First-principles data

## GaN (gallium nitride) (P6_3mc), slip by 1/3[1-100] on (0001), in the glide set, under 2% compressive biaxial strain in the plane
PBEsol on r2SCAN geometries results
remark: not checked against measurements
unstable stacking energy, atoms relaxed only perpendicular to the fault plane: 2023 mJ/m²
generalized stacking fault energy (GSFE) at the end of the slip path, relaxed only normal to the fault plane: 38.9 mJ/m²

## Σ33 (714)[11-2] symmetric tilt grain boundary in CsCl-type RhAl
r2SCAN + Landauer transport results
remark: this method missed its lab check on pure metals' clean boundaries; may not be converged
area-specific resistance: 3.72 fΩ m²
R̄: 61.6 %
area-normalized Landauer conductance: 0.1654 ×10¹⁵ S/m²

## InGaZnO4 (amorphous), O atom (neighbours Ga at 1.85 Å (which has 4 O), In at 2.12 Å (5 O), In at 2.15 Å (5 O); 3.63 Å from the defect) at an O vacancy holding two H (charge 0; as two H on metals; the missing O was bonded to 3 In and 1 Ga; nearest metals Ga at 1.7 Å, In at 2.1 Å, In at 2.3 Å, In at 2.6 Å and Zn at 3.4 Å)
LAK ΔSCF on r2SCAN geometries results
remark: not checked against measurements; a learned potential made the glass
O 1s BE shift vs. mean O BE of the defect-free film: -0.10 eV

## amorphous phase of In-Ga-Zn-O with 2:1:1 cation stoichiometry, O atom (bonded to 1 In and 2 Ga; 3.08 Å from the defect) at an O vacancy holding one H (charge +1; as H on metal; the missing O was bonded to 2 In and 1 Ga; nearest metals In at 2.1 Å, In at 2.1 Å, Ga at 2.8 Å, Zn at 3.7 Å and Ga at 3.9 Å)
DFT-r2SCAN results
remark: not checked against measurements; a learned potential made the glass; includes a lasting rearrangement of the glass; without the cell's charged background, about 0.2 eV higher per unit of positive charge; with the core hole its sign may differ
initial-state chemical shift of the O 1s binding energy from its mean in the defect-free film: -0.12 eV
change in the atom's initial-state O 1s binding energy on introducing the defect: 0.21 eV

## free-standing (001) slab of tetragonal (P42/nmc) Hf0.5Zr0.5O2 with 6 cation layers, indexed on a 3.6 × 3.6 × 5.2 Å cell, Hf and Zr in alternate planes, at -1.5% biaxial strain, bare
r2SCAN+rVV10 results
remark: not checked against measurements
⟨q_Bader⟩ of cations in cation layer 1 (surface layer = 1, average of both faces): 2.59 e
⟨q_Bader⟩ of cations in cation layer 2 (surface layer = 1, average of both faces): 2.66 e
⟨q_Bader⟩ of cations in cation layer 3 (surface layer = 1, average of both faces): 2.66 e

## gas-phase dissociative ionization e⁻ + HfCp2Cl → HfCpCl⁺ + Cp + 2 e⁻
ωB97M-V//ωB97X-D3(BJ) results
remark: not checked against measurements
thermodynamic threshold (T = 0 K): 11.08 eV

## AlI adsorbed on Al/Co-terminated CoAl(110)
rev-vdW-DF2 results
minimum adsorbate–surface Al–Co distance: 2.35 Å
d_min(Al_ads-Al_surf): 2.76 Å
intramolecular Al–I bond length of the adsorbed species: 2.48 Å

## O-terminated TiN(111) with 1 ML O on the sites of the next N layer and H on 1/3 of the O atoms, reaction RuCp2 → C10H9Ru* + H* (by C-H scission; RuCp2 = bis(cyclopentadienyl)ruthenium), 0.93 nm² cell
RPBE//r2SCAN+rVV10 results
remark: r2SCAN+rVV10 missed its lab check on barriers; a structure isn't fully relaxed
activation barrier from the adsorbed state: 3.92 eV
transition-state energy relative to the separated reactants: 4.05 eV

## BaPd2P2 (barium palladium phosphide) (P4/mmm), r2SCAN structure
HSE06 + Boltzmann transport with a constant mean free path results
remark: the same calculation in r2SCAN missed its lab check; so anisotropic that a polycrystal's value can lie far from the mean
ordinary R_H at 295 K (H ∥ a, low-field limit, negative if electron-like): 3.04 ×10⁻¹⁰ m³/C
R_H (ordinary, B → 0, B ∥ c, T = 295 K, negative if electron-like): -1.37 ×10⁻¹⁰ m³/C
295 K ordinary Hall coeff. (low field, avg. over directions, − for electrons, + for holes): 1.57 ×10⁻¹⁰ m³/C

## CsCl-type RhAl(110) / 4 atomic planes of hcp Ru(0001) / CsCl-type RhAl(110) junction, listed from the bottom up, matched at 5:10:5 surface cells, strained by up to 3.3%, close-packed rows parallel
PBEsol + Landauer transport results
remark: the same calculation in r2SCAN missed its lab check on sharp joins of pure metals; an idealized interface
area-specific resistance: 3.82 fΩ m²
R̄: 61.6 %
area-normalized Landauer conductance: 0.1612 ×10¹⁵ S/m²

## aqueous conversion of [ZnF(OH)(H2O)3] (trigonal bipyramidal, singlet) to [ZnF(OH)(H2O)2] (tetrahedral, singlet), balanced by liquid water
ωB97M-V/SMD//B3LYP-D4 with no outer waters results
remark: not checked against measurements
Gibbs energy change under standard-state conditions at 25 °C: -4.2 kJ/mol

## adsorbed CH3CNCH2 on Al-terminated θ-CuAl2(001)
optB88-vdW//rev-vdW-DF2 results
remark: the same calculation in rev-vdW-DF2 missed its lab check
formation energy (gas-phase references: CH4, NH3, H2): 2.44 eV

## the aqueous cleavage of the Ga-As bond of Ga(OH)2(H2O)-AsH2 (a cluster model of GaAs) by HF2⁻, 3 further explicit waters, etchant at 1 mol/L, a path on which the metal first binds the new group
LC-ωPBE-D3(BJ)/SMD//B3LYP-D4 results
remark: this method missed its lab check; the change with temperature is unreliable; the metal has fewer neighbors than in many solids, so may react far more easily than its film; the metal may hold too few waters; ωB97M-V's barriers on metals are below measured ones
decadic logarithm of the Eyring–Polanyi rate per bond in s⁻¹ at 80 °C with etchant at 1 mol dm⁻³: 3.3

## an isolated pair of neutral Ne and Si atoms, lowest electronic state found, classical scattering by the repulsive part of the potential, by centre-of-mass energy
scalar-relativistic PBE0 results
remark: not checked against measurements
transport cross section at 100 eV: 2.20 Å²
transport cross section at 300 eV: 1.27 Å²
transport cross section at 1000 eV: 0.518 Å²
transport cross section at 3000 eV: 0.207 Å²

## polar o-Hf0.5Zr0.5O2 with 3.12% of the cations replaced by Ca and 1.56% of the O sites left vacant as compensation, (001) film at 0% biaxial strain, one quasi-random Zr16Hf15CaO63 cell, uniform polarization reversal with the polar and spacer layers swapping roles
DFT-PBEsol results
remark: not checked against measurements
polarization reversal barrier: 53.3 meV per formula unit
E_reversed − E_initial (dopants fixed in place): 17.4 meV per formula unit
switched charge density along c divided by two (P_s): 50.0 μC cm⁻²

## Mo (Im-3m), substitutional Mg (MgMo)
PBEsol + defect scattering theory results
dρ_0/dc (c → 0): 3.92 μΩ cm per at.%

## the gas-phase dissociative electron attachment e⁻ + BMe2(OMe) → BMe(OMe)⁻ + CH3
r2SCAN-D4//ωB97X-D3(BJ) results
remark: not checked against measurements
thermodynamic threshold (T = 0 K): 4.05 eV

## C (Fd-3m), in shear on (111) along [-1-12], other stresses relaxed
DFT-PBEsol results
remark: the same calculation in r2SCAN missed its lab check; the crystal gives way abruptly
ideal shear strength (ISS) taken as the first peak in true stress: 134.0 GPa

## CoSi (cobalt silicide) (P2_13), C interstitial (C_i)
RPBE results
remark: not checked against measurements
relative formation energy of C (most stable site = 0) under extreme Co-rich conditions, at which a native defect forms at no energy cost: 1.69 eV
relative formation energy of C (most stable site = 0) under extreme Si-rich conditions, at which a native defect forms at no energy cost: 0.61 eV
formation energy above that of the most favorable C site, for chemical potentials at the middle of their allowed range: 0.83 eV

## an isolated pair of neutral V and Cs atoms, lowest electronic state found, head-on collision, by centre-of-mass energy
scalar-relativistic MP2 results
remark: not checked against measurements
minimum internuclear distance at a collision energy of 3 eV: 1.999 Å
minimum internuclear distance at a collision energy of 100 eV: 1.138 Å
minimum internuclear distance at a collision energy of 300 eV: 0.873 Å
minimum internuclear distance at a collision energy of 1000 eV: 0.617 Å
minimum internuclear distance at a collision energy of 3000 eV: 0.4374 Å

## zirconium on the niobium sublattice at the 180-degree (11-20) domain wall in R3c-phase LiNbO3, the Y wall, charge -1, defect at (0.5, 0.5, 0.5) of the non-polar parent's rhombohedral cell, one defect per 82 Å² of wall
r2SCAN+rVV10 results
remark: not checked against measurements; uncorrected for its images' field, which can attract the wall
binding energy between defect and domain wall, E_b > 0 for attraction: 0.101 eV
abs(ΔE) between the two domains: 0.000 eV

## near-interface Ge dangling bond with three O back-bonds at GeO2/Ge(001), 3.7 Å into the amorphous GeO2 from interface 2, total charge 0, reaction: Ge-H → bare Ge + H on a nearby anion
r2SCAN + transition-state theory with a kT/h prefactor results
remark: one path at one site in one model; not checked against measurements
common logarithm of the forward rate coefficient in s⁻¹, with zero-point correction, at 125 °C: 0.8
common logarithm of the forward rate coefficient in s⁻¹, with zero-point correction, at 400 °C: 6.0

## gas-phase oxidative-addition pathway from Pt(CH3)2(CO) + HCl to PtH(CH3)2Cl(CO)
transition-state theory with Eckart tunneling on r2SCAN-D4//ωB97X-D3(BJ) results
remark: the same calculation in ωB97M-V missed its lab check on rates; overstated, as the saddle lies below the reactants; may be far slower at low pressure
log10 of the high-pressure-limit rate constant (cm³ molecule⁻¹ s⁻¹) at 100 °C: -11.0
log10 of the high-pressure-limit rate constant (cm³ molecule⁻¹ s⁻¹) at 200 °C: -11.4
log10 of the high-pressure-limit rate constant (cm³ molecule⁻¹ s⁻¹) at 300 °C: -11.7
log10 of the high-pressure-limit rate constant (cm³ molecule⁻¹ s⁻¹) at 400 °C: -11.8

## Al-Sc compound Al3Sc (Pm-3m), Fe on Sc's site at the superlattice intrinsic stacking fault on (111), with a shift of 1/3[-1-12]
RPBE on r2SCAN geometries results
remark: not checked against measurements; the reference site may not be converged
segregation energy at the site closest to the fault plane (negative = bound): -0.266 eV
ΔE_seg (most favorable site near the fault, negative = segregation favored): -0.267 eV